DFT results

When an O atom (bonded to 1 In and 4 Zn; 3.11 Å from the defect) at an O vacancy holding one H (charge -1; as H on metal; the missing O was bonded to 1 In and 3 Zn; nearest metals Zn at 1.5 Å, Zn at 1.7 Å, Zn at 1.8 Å, Zn at 2.6 Å and Zn at 2.9 Å) in In-Zn-O in the amorphous phase (In:Zn at. ratio 1:3) is calculated with HSE06 on r2SCAN geometries (remark: such values missed their lab check; a learned potential made the glass; metals trap two of the electrons, and in HSE06 such forms are almost never as stable as charge +1), the quadrupole coupling C_Q of ¹⁷O is 2.06 MHz.

We ran optB88-vdW//r2SCAN+rVV10 on the reaction Ru(acac)2(CO)2 → Ru(acac)2(CO)* + CO* (Ru(acac)2(CO)2 = bis(acetylacetonato)dicarbonylruthenium) at a full inhibitor layer of (dimethylamino)trimethylsilane (bound by SiMe3(NMe2) → SiC5H14N* + ½ H2; 1.9 per nm²), less one molecule per cell, on bare ruthenium(0001) (lateral cell area: 1.57 nm²) (remark: not checked against measurements; from a constrained structure, not a true saddle; the inhibitors move aside, over an unknown barrier) and found that its transition-state energy (relative to the separated reactants) is -2.62 eV and its shift of the transition-state energy by the inhibitor (inhibited less uninhibited surface, each at its best site) is 0.25 eV.

When the etch step *AlF2 + *F → AlF3(g) (the Al is an adatom, and takes F from the terrace) on NiAl(110) with 1.1 F per nm² on its terrace (0.92 nm² cell) is calculated with r2SCAN+rVV10 (remark: not checked against measurements; another form of the site takes a further ligand with no barrier), the reaction energy (to the separated products) is 1.33 eV, the reaction energy (to the adsorbed products, before desorption) is -0.16 eV and the reaction energy (to the adsorbed product in its lowest form found) is -0.85 eV.

We ran B2GP-PLYP-D3(BJ)//ωB97X-D3(BJ) on the gas-phase dissociative electron attachment e⁻ + TeMe(NHMe) → TeMe⁻ + NHMe (remark: not checked against measurements) and found that its thermochemical threshold energy at 0 K is 0.32 eV.

When an O atom (bonded to 2 Si at 1.66 to 1.67 Å with an angle of 141°; 0.1 Å into the amorphous HfO2 from the interface) in a stack of HfO$_2$-covered Si(001) is calculated with HSE06 ΔSCF (remark: atoms' shifts narrowly missed their lab check; one small model of the interface), the core-level O 1s binding-energy shift (relative to the mean line inside the amorphous HfO2) is 0.99 eV.

We ran r2SCAN+rVV10 on the reaction O-[C3H9Si]* + HfCpCl3 → O-Hf(C5H5)Cl2* + [C3H9Si]Cl (HfCpCl3 = trichloro(cyclopentadienyl)hafnium) at a full inhibitor layer of (dimethylamino)trimethylsilane (bound by SiMe3(NMe2) + H* → SiC3H9* + C2H7N; 2.5 per nm²), less one molecule per cell, on amorphous HfO$_2$ with 6.7 OH/nm² (lateral cell area: 1.19 nm²) (remark: one patch of a glass that a learned potential made) and found that its reacting Si-Cl distance at the transition state is 2.43 Å, its reacting Hf-O distance at the transition state is 2.04 Å, its reacting Si-O distance at the transition state is 2.16 Å and its reacting Hf-Cl distance at the transition state is 2.58 Å.

We ran r²SCAN on a Zn atom (bonded to 4 O and 1 H; to 4 O without the defect; 2.16 Å from the defect) at interstitial H (charge -1; as H on metal; nearest metals Zn at 1.7 Å, Zn at 2.0 Å, Zn at 2.2 Å, Zn at 3.0 Å and Ga at 3.2 Å) in amorphous Ga-Zn oxide (Ga:Zn = 1:5) (remark: such values missed their lab check; a learned potential made the glass; usually not the lowest form at this charge) and found that its quadrupole coupling C_Q of ⁶⁷Zn is 17.2 MHz and its field-gradient asymmetry η is 0.66.

When the gas-phase reaction InMe2(NH2) → InMe(NH2) + Me is calculated with r2SCAN-D4//PBE0-D3(BJ) (remark: not checked against measurements), the bond dissociation enthalpy at 298 K is 240.3 kJ/mol.

When the gas-phase reaction ZrCp2(OMe)2 → ZrCp2(OMe) + OMe is calculated with ωB97M-V//PBE0-D3(BJ) (remark: not checked against measurements), the bond dissociation enthalpy at 298 K is 386.3 kJ/mol, the Gibbs energy of reaction at 298 K and 1 bar is 335 kJ/mol, the Gibbs energy of reaction at 500 K and 1 bar is 299 kJ/mol and the Gibbs energy of reaction at 700 K and 1 bar is 263 kJ/mol.

When the chlorine-on-oxygen substitutional defect in Ga$_2$O$_3$ (amorphous) (at an O site with original Ga–O bond lengths of 1.90, 1.90 and 1.98 Å) is calculated with r²SCAN (remark: a learned potential made the glass; not checked against measurements; one site in one model), the transition level below conduction band (+1/-1) is -0.46 eV.

When interstitial Mg in HfZrO4 (Cmmm) (with the pure elements as reservoirs) is calculated with r2SCAN with HSE06 band edges (remark: a lower state may be missing; not checked against measurements), the formation energy with Fermi level in mid gap is -1.97 eV and the most stable charge with Fermi level in mid gap is 2 e.

When gaseous Ir(allyl)(CO) (name: (allyl)(carbonyl)iridium) is calculated with ωB97M-V//ωB97X-D3(BJ), the C 2p share of the extra electron's orbital in the relaxed anion is 38 %, the Ir 6s share of the extra electron's orbital in the relaxed anion is 24 %, the Ir 5d share of the extra electron's orbital in the relaxed anion is 22 %, the O 2p share of the extra electron's orbital in the relaxed anion is 5 %, the share of the extra electron's orbital in the relaxed anion that lies outside the free atoms' occupied shells is 11 % and the root-mean-square radius of the extra electron's orbital in the relaxed anion is 2.1 Å.

We ran r2SCAN+rVV10 on a single Si adatom on bare β-Si3N4(0001) (remark: not checked against measurements; the surface is metastable, as it has a lower form; one such structure, met by chance) and found that its adsorption energy from the free atom, once it has entered or rearranged the surface is -5.536 eV.

We ran RPBE on lithium tantalate (R3c, No. 161) (LiNbO$_3$-type phase, stretched in the [2$\bar{1}$$\bar{1}$0] direction under uniaxial stress conditions) and found that its true tensile stress (at 1% tensile strain) is 1.73 GPa, its true tensile stress (at 2.5% tensile strain) is 4.16 GPa, its true tensile stress (at 5% tensile strain) is 7.13 GPa, its true tensile stress (at 5.6% tensile strain) is 7.43 GPa, its true tensile stress (at 6.2% tensile strain) is 7.53 GPa and its true tensile stress (at 6.8% tensile strain) is 7.56 GPa.

We ran PBEsol + Landauer transport on Mn substituting for Al at the (211) twin boundary in θ-CuAl2 (solute concentration per unit boundary area: 2.71 nm⁻²) (remark: the same calculation in r2SCAN missed its lab check on pure metals' clean boundaries; may include another fault beside the boundary; what a magnetic solute adds depends strongly on the functional; may not be converged) and found that its specific resistance of one spin channel alone (spin up) is 2.38 fΩ m² and its specific resistance of one spin channel alone (spin down) is 2.05 fΩ m².

We ran scalar-relativistic PBE0 on an isolated pair of neutral Rh and Os atoms (lowest electronic state found, head-on collision, by centre-of-mass energy) (remark: not checked against measurements; lacks spin-orbit coupling, which matters here) and found that its distance of closest approach (at 1 eV) is 1.783 Å, its distance of closest approach (at 3 eV) is 1.708 Å, its distance of closest approach (at 10 eV) is 1.561 Å, its distance of closest approach (at 30 eV) is 1.389 Å and its distance of closest approach (at 100 eV) is 1.169 Å.

When AlH$_2$Cl* on Al/Co-terminated CoAl(110) is calculated with rev-vdW-DF2 (remark: this method missed its lab check), the adsorption energy (negative if bound) is -3.53 eV and the formation energy (against Al(s), HCl(g) and H2(g)) is -3.72 eV.

When an unsupported Ø 1.26 nm nanowire with [100] axial orientation, made of tungsten disilicide (I4/mmm, No. 139) (30 atoms/cell, cell formula W$_{10}$Si$_{20}$, 300 K, I ∥ wire axis) is calculated with PBEsol + non-self-consistent spin-orbit coupling on rescaled r2SCAN geometries (remark: not checked against measurements), the ballistic conductance is 5.26 G₀, the ballistic conductance per cross-sectional area is 0.326 ×10¹⁵ S/m², the ratio to the bulk's ballistic conductance per area is 2.48 and the ratio to the bulk's conductivity (at the same constant relaxation time) is 0.813.

We ran r²SCAN on Ga on Si's site next to interstitial H in α-quartz SiO2 (P3221) (charge 0, C1 symmetry, atom: the defect's H, with 1 O as neighbours) and found that its single-atom (Einstein) wavenumber (stiffest axis, with all other atoms held) is 3420 cm-1, its single-atom (Einstein) wavenumber (middle axis, with all other atoms held) is 1117 cm-1 and its single-atom (Einstein) wavenumber (softest axis, with all other atoms held) is 524 cm-1.

When SiI4 adsorbed on Si(100)-(2×1), with one Cl on each dimer atom (coverage 0.85 per nm², intact) is calculated with ωB97M-V//r2SCAN+rVV10 (remark: not checked against measurements), the adsorption energy (negative if bound) is -0.50 eV.

When the reaction AlCl3(g) → AlCl2* + Cl* (dissociative adsorption) at two neighbouring atoms of a step's edge (bare C and bare C) on H-covered 4H-SiC(0001) with bilayer steps, apart from the reacting sites (2.62 nm² slab cell) is calculated with r2SCAN+rVV10, the length of the new Al-C bond in the product is 2.02 Å and the length of the new Cl-C bond in the product is 1.83 Å.

We ran r2SCAN+rVV10 on an antiparallel bilayer of MoSe2 on WSe2 with its upper layer shifted 5/6 of the cell's long diagonal from AbA AcA stacking (sites lettered from the bottom, anions in capitals, strained to a common lattice, AbA BaB is at 1/3) (remark: not checked against measurements) and found that its energy relative to AbA BaB stacking is 50.76 meV per unit cell, its interlayer spacing between the facing atomic planes is 3.623 Å and its electrostatic potential step (vacuum above minus below) is -23.4 mV.

When the reaction (Cp)* → cyclo[CCHCHCHCH]* + H* on Al-terminated RuAl(100) is calculated with harmonic transition-state theory on r2SCAN+rVV10//rev-vdW-DF2 (remark: the same calculation in rev-vdW-DF2 missed its lab check on barriers), the log10 of the forward rate constant in s⁻¹ (200 °C) is -4.1, the log10 of the forward rate constant in s⁻¹ (300 °C) is -1.3, the log10 of the forward rate constant in s⁻¹ (400 °C) is 0.7 and the log10 of the backward rate constant in s⁻¹ (300 °C, per site at unit coverages) is 3.4.

We ran ωB97X-D3(BJ) on gaseous HfF2(OH)2 (name: difluorodihydroxohafnium) and found that its zero-point energy is 0.775 eV, its lowest harmonic wavenumber is 158 cm-1 and its highest harmonic wavenumber is 4036 cm-1.